Computed values

trigonal ordered Sn$_{0.5}$Ge$_{0.5}$ in P$\bar{3}$m1, No. 164, biaxially strained by +1.6% in the (0001) plane / BEEF-vdW / volume: 31.8 Å³ per atom
cubic GeP$_2$ (germanium diphosphide) in Pa$\bar{3}$, No. 205, under 16 GPa / r2SCAN / density of states within about 0.4 eV of the Fermi level: 0.162 states/eV per atom
rhombohedral CrAlGa$_3$ in R$\bar{3}$m, No. 166 / PBEsol (remark: doubtful) / density of states within about 0.4 eV of the Fermi level: 0.224 states/eV per atom
Sc4Sb3S in Cmmm / rMS-RPBEl (remark: doubtful: it includes the strain energy of another functional's geometry) / formation energy: -1.14 eV per atom
trigonal Zr$_3$NbGa$_2$C$_2$ in P3m1, No. 156 / PET-OMat-S (machine-learned potential) / elastic constant C44: 87.90 GPa / Poisson's ratio (Hill average): 0.234 / longitudinal speed of sound in a polycrystal: 5.984 km/s / transverse speed of sound in a polycrystal: 3.526 km/s / elastic Debye temperature: 457.5 K
cubic ordered Mg$_{0.25}$Cd$_{0.75}$ in Pm$\bar{3}$m, No. 221 / vdW-DF-cx / density of states within about 0.2 eV of the Fermi level: 0.357 states/eV per atom / mean Fermi velocity: 12.66 10⁵ m/s
monoclinic Ga$_3$AlN$_3$As in Pm, No. 6, keeping the In$_3$AlN$_3$As lattice / HSE06 / theoretical band gap: 0.00 eV
hexagonal TeAsI in P6$_3$mc, No. 186 / r²SCAN+D3(BJ) (remark: without LO-TO splitting) / highest zone-center phonon: 224 cm⁻¹
orthorhombic TaNbVN$_3$ in Amm2, No. 38 / RPA@r²SCAN (remark: doubtful: it includes the strain energy of another functional's geometry) / formation energy: -1.18 eV per atom
H2InF5 in P1 / r²SCAN+D3(BJ) (remark: without LO-TO splitting) / highest zone-center phonon: 2989 cm⁻¹
tetragonal RbCaH$_2$F in P4/mmm, No. 123, uniaxially strained by +1.6% along [100] / r2SCAN / volume: 18.2 Å³ per atom
Heusler Rh2CuSn in Fm-3m / r2SCAN / elastic constant C44: 108.8 GPa / Poisson's ratio (Hill average): 0.337 / longitudinal speed of sound in a polycrystal: 5.189 km/s / transverse speed of sound in a polycrystal: 2.572 km/s / elastic Debye temperature: 351.4 K
tetragonal ordered Mg$_{0.5}$Hg$_{0.5}$Se in I$\bar{4}$2d, No. 122 / PET-OMat-S (machine-learned potential) / lowest optical phonon at the zone centre (negative if imaginary): 29.77 cm⁻¹
Ba2Cu3AgO4 in C2/m, +2% uniaxial strain along [010] / HSE06 / theoretical band gap: 2.76 eV
cubic HfAg$_3$S$_4$ in P$\bar{4}$3m, No. 215 / r2SCAN / volume: 28.5 Å³ per atom
tetragonal Nb$_5$Fe in P4/mmm, No. 123 / HSE06 / density of states within about 0.4 eV of the Fermi level: 0.830 states/eV per atom / spin polarisation near the Fermi level: 6.60 % / largest spin moment on one atom: 2.803 μB
tetragonal Sc$_5$Co$_4$Ni in P4/mmm, No. 123, uniaxially strained by +0.8% along [100] / PBEsol (remark: without LO-TO splitting) / highest zone-center phonon: 310 cm⁻¹
tetragonal MgZnCuInS$_4$ in I$\bar{4}$, No. 82, applied [001]–[110] shear of +6.75% / PBEsol / energy relative to the unstrained cell: 10.83 meV/atom / shear stress: 2.474 GPa
orthorhombic La$_2$OSe$_2$ in Ibam, No. 72 / LDA / hole mass (harmonic mean over directions): 0.435 m_e
Be2Cd2HgS5 in R3m / r2SCAN / lowest optical phonon at the zone centre (negative if imaginary): 15.14 cm⁻¹
tetragonal SrMgIn$_2$Al in I$\bar{4}$m2, No. 119 / r2SCAN / density of states within about 0.2 eV of the Fermi level: 0.241 states/eV per atom / Drude plasma energy (mean over directions): 4.226 eV / Drude plasma energy (in the basal plane): 4.797 eV / Drude plasma energy (along c): 2.751 eV / resistivity times mean free path, ρλ (mean over directions): 25.30 10⁻¹⁶ Ω m² / resistivity times mean free path, ρλ (in the basal plane): 19.81 10⁻¹⁶ Ω m²
trigonal Sc$_3$SbBi$_2$ in P$\bar{3}$m1, No. 164 / MACE-MPA-0 (machine-learned potential) / bulk modulus: 62 GPa
hexagonal HfCuGa in P$\bar{6}$m2, No. 187 / HSE06 / density of states within about 0.2 eV of the Fermi level: 0.195 states/eV per atom / shear modulus (Hill average): 89.15 GPa / Young's modulus (Hill average): 218.1 GPa / elastic constant C11: 249.2 GPa / elastic constant C12: 83.38 GPa / elastic constant C13: 77.33 GPa
trigonal Lu$_3$Ag$_2$Al in P$\bar{3}$m1, No. 164 / r2SCAN / density of states within about 0.2 eV of the Fermi level: 0.587 states/eV per atom / Drude plasma energy (mean over directions): 4.190 eV / Drude plasma energy (in the basal plane): 4.399 eV / Drude plasma energy (along c): 3.736 eV / resistivity times mean free path, ρλ (mean over directions): 14.14 10⁻¹⁶ Ω m² / resistivity times mean free path, ρλ (in the basal plane): 12.94 10⁻¹⁶ Ω m²
monoclinic K$_2$Te$_5$ in C2/m, No. 12 / r2SCAN / theoretical band gap: 0.35 eV
tetragonal Au$_3$Cu in I4/mmm, No. 139 / EAM (force field) / lowest optical phonon at the zone centre (negative if imaginary): 82.83 cm⁻¹
Mg2Zn4S2TeSe3 in C2 / LDA (remark: doubtful: it includes the strain energy of another functional's geometry) / formation energy: -0.86 eV per atom
hexagonal Nb$_5$In in P$\bar{6}$2m, No. 189 / HSE06 / formation energy: 0.20 eV per atom
orthorhombic ScGeSe$_3$ in Cmc2$_1$, No. 36, (010)-plane biaxial strain: +1%, cell clamped out of plane / rev-vdW-DF2 / density of states within about 0.2 eV of the Fermi level: 0.281 states/eV per atom
Hf4AuGaN2 in P-6m2 / PBEsol / formation energy: -1.20 eV per atom
tetragonal SrPd$_2$SiAs in I4mm, No. 107 / r²SCAN+SOC / volume: 19.0 Å³ per atom
monoclinic AgCdI$_3$ in C2/m, No. 12 / rVV10 (remark: without LO-TO splitting) / highest zone-center phonon: 142 cm⁻¹